[r2SCAN+rVV10] a free-standing (110) film of 8 cation layers cut from monoclinic (P21/c) Hf0.5Zr0.5O2, Hf and Zr in alternate planes, with 1 × (O replaced by 2 F) on each face per 38 Å² cell (remark: not checked against measurements): relative change in interlayer spacing from the bulk value for cation layers 1 and 2 (layer 1 at the face with the higher vacuum level) = -7.0 %, relative change in interlayer spacing from the bulk value for cation layers 2 and 3 (layer 1 at the face with the higher vacuum level) = 3.0 %, relative change in interlayer spacing from the bulk value for cation layers 3 and 4 (layer 1 at the face with the higher vacuum level) = -1.7 %, relative change in interlayer spacing from the bulk value for cation layers 4 and 5 (layer 1 at the face with the higher vacuum level) = 1.1 %, relative change in interlayer spacing from the bulk value for cation layers 5 and 6 (layer 1 at the face with the higher vacuum level) = -1.7 %, relative change in interlayer spacing from the bulk value for cation layers 6 and 7 (layer 1 at the face with the higher vacuum level) = 2.8 %
[r2SCAN+rVV10] freestanding (100)-oriented nonpolar Pbcn ZrO2 thin film with a thickness of 8 cation layers, indexed on a 5.0 × 5.6 × 5.2 Å cell, bare (remark: this method missed its lab check; the Pbcn crystal isn't quite a minimum; it may have no barrier to the lower form; only metastable): relative change in interlayer spacing from the bulk value for cation layers 1 and 2 (layer 1 at the surface, mean of the two faces) = -12.2 %, relative change in interlayer spacing from the bulk value for cation layers 2 and 3 (layer 1 at the surface, mean of the two faces) = 4.0 %, relative change in interlayer spacing from the bulk value for cation layers 3 and 4 (layer 1 at the surface, mean of the two faces) = -5.5 %, relative change in interlayer spacing from the bulk value for cation layers 4 and 5 (layer 1 at the surface, mean of the two faces) = 3.2 %
[r2SCAN+rVV10] free-standing HfO2 slab (parent phase: monoclinic P21/c, orientation: (001), cation layers: 6), at +1.5% biaxial strain, bare (remark: this method missed its lab check): relative change in interlayer spacing from the bulk value for cation layers 1 and 2 (layer 1 at the surface, mean of the two faces) = 1.7 %, relative change in interlayer spacing from the bulk value for cation layers 2 and 3 (layer 1 at the surface, mean of the two faces) = 1.3 %, relative change in interlayer spacing from the bulk value for cation layers 3 and 4 (layer 1 at the surface, mean of the two faces) = 1.0 %
[r2SCAN+rVV10] freestanding rutile-type TiO2 (P42/mnm) nanosheet with (100) faces and a thickness of 6 cation layers, 2×2 cell, with 8 H2O taken up on each face per 54 Å² cell (remark: not checked against measurements): relative change in interlayer spacing from the bulk value for cation layers 1 and 2 (layer 1 at the surface, mean of the two faces) = -0.3 %, relative change in interlayer spacing from the bulk value for cation layers 2 and 3 (layer 1 at the surface, mean of the two faces) = 1.0 %, relative change in interlayer spacing from the bulk value for cation layers 3 and 4 (layer 1 at the surface, mean of the two faces) = -0.5 %
[r2SCAN+rVV10] free-standing β-Ga2O3 (001) slab (C2/m phase) with 6 cation layers, indexed on a 12.2 × 3.0 × 5.8 Å cell, 2×1 cell, with 2 × (O replaced by 2 F) on each face per 37 Å² cell (remark: not checked against measurements): relative change in interlayer spacing from the bulk value for cation layers 1 and 2 (layer 1 at the surface, mean of the two faces) = 0.1 %, relative change in interlayer spacing from the bulk value for cation layers 2 and 3 (layer 1 at the surface, mean of the two faces) = 0.1 %, relative change in interlayer spacing from the bulk value for cation layers 3 and 4 (layer 1 at the surface, mean of the two faces) = -0.1 %